DFT results

Q: What does SevenNet-0+D3(BJ) (machine-learned potential) give for a sheet of SiSbSe$_3$ in R$\bar{3}$, no. 148 (2-layer)?
A: The energy of cleavage is 0.36 J/m².

Task: estimate the r²SCAN+D3(BJ) result for a sheet of HfSn2S3Se3 in R3 (2 layers).
Answer: energy of cleavage 0.30 J/m²

Task: estimate the r²SCAN+D3(BJ) result for a sheet of ZrTeHI in R3m (2 layers).
Answer: energy of cleavage 0.44 J/m²

Task: estimate the r²SCAN+D3(BJ) result for a sheet of Pb2CdI6 in P-31m (1 layer).
Answer: energy of cleavage 0.17 J/m²

Q: What does rev-vdW-DF2 give for a sheet of 2H-TaS2 in P63/mmc (1 layer)?
A: The energy of cleavage is 0.37 J/m².

Q: What does rVV10 give for a sheet of CdSbO$_2$F in P2$_1$/m, no. 11 (number of layers: 1)?
A: The energy of cleavage is 0.96 J/m².

Q: What does rVV10 give for a sheet of Hf$_3$Se$_2$ (hafnium selenide) in I4/mmm, no. 139 (2-layer)?
A: The energy of cleavage is 0.57 J/m².

Q: What does rVV10 give for a sheet of In3Ga3SeTe5 in Cm (1 layer)?
A: The energy of cleavage is 0.35 J/m².

Task: estimate the r²SCAN+rVV10 result for a sheet of rhombohedral CrCl$_3$ (number of layers: 1).
Answer: energy of cleavage 0.21 J/m²

Task: estimate the HSE06+D3 result for a sheet of ZrSe$_2$ (zirconium selenide) in R$\bar{3}$m, no. 166 (number of layers: 1).
Answer: energy of cleavage 0.22 J/m²

Q: What does rVV10 give for a sheet of CaTlTeI in R3m, no. 160 (2-layer)?
A: The energy of cleavage is 0.54 J/m².

Q: What does r²SCAN+D3(BJ) give for a sheet of SiP in R3m, no. 160 (2-layer)?
A: The energy of cleavage is 0.32 J/m².

Task: estimate the r²SCAN+D3(BJ) result for a sheet of Pt$_2$PdSe$_6$ (platinum palladium selenide) in P$\bar{3}$1m, no. 162 (number of layers: 1).
Answer: energy of cleavage 0.47 J/m²

Task: estimate the r²SCAN+D3(BJ) result for a sheet of TaPt$_2$S$_2$Se$_4$ in Cm, no. 8 (number of layers: 1).
Answer: energy of cleavage 0.48 J/m²

Task: estimate the PET-OMat-S+D3(BJ) (machine-learned potential) result for a sheet of ordered Hf$_{0.2}$Zr$_{0.8}$Se$_2$ in C2/m, no. 12 (number of layers: 1).
Answer: energy of cleavage 0.44 J/m²

Q: What does rVV10 give for a sheet of MoVSe$_2$Te$_2$ in Pm, no. 6 (3-layer)?
A: The energy of cleavage is 0.52 J/m².